DFT results

| Formula | Space group | Method | Result |
|---|---|---|---|
| La4IrSe2S | P2/m | r²SCAN+rVV10 | mean Bader basin volume (La) 22.6 Å³; mean Bader basin volume (Ir) 34.0 Å³; mean Bader basin volume (Se) 33.3 Å³; mean Bader basin volume (S) 28.7 Å³ |
| Ba2CrO5 | I4mm | DFT-r2SCAN | mean Bader basin volume (Ba) 24.0 Å³; mean Bader basin volume (Cr) 6.7 Å³; mean Bader basin volume (O) 15.1 Å³ |
| SrRhPdSn2 | I-4m2 | DFT-r2SCAN | mean Bader basin volume (Sr) 19.9 Å³; mean Bader basin volume (Rh) 23.7 Å³; mean Bader basin volume (Pd) 22.9 Å³; mean Bader basin volume (Sn) 25.2 Å³ |
| FePtAl2 | P4/mmm | DFT-r2SCAN | mean Bader basin volume (Fe) 15.4 Å³; mean Bader basin volume (Pt) 26.4 Å³; mean Bader basin volume (Al) 6.2 Å³ |
| ordered Sr1.75Ca0.25CoFeO6 | R3m | r²SCAN+U | mean Bader basin volume (Sr) 14.9 Å³; mean Bader basin volume (Ca) 11.8 Å³; mean Bader basin volume (Co) 6.8 Å³; mean Bader basin volume (Fe) 6.6 Å³; mean Bader basin volume (O) 11.6 Å³ |
| Ag5AuTe6 | C2/m | r²SCAN+rVV10 | mean Bader basin volume (Ag) 19.5 Å³; mean Bader basin volume (Au) 21.6 Å³; mean Bader basin volume (Te) 28.7 Å³ |
| AgInW2O8 (silver indium tungstate) | C2/c | DFT-r2SCAN | mean Bader basin volume (Ag) 16.9 Å³; mean Bader basin volume (In) 11.5 Å³; mean Bader basin volume (W) 9.1 Å³; mean Bader basin volume (O) 12.9 Å³ |
| C18H20Cu2I2N2O4S2 | P-1 | r²SCAN+rVV10 | mean Bader basin volume (I) 43.2 Å³ |